Computed values

Within r2SCAN meta-GGA, PbCaSe2 in P4/mmm, #123 (remark: doubtful: it includes the strain energy of another functional's geometry) is found to have an energy of mixing from CaSe and PbSe in the Fm-3m structure of 10.15 meV/atom.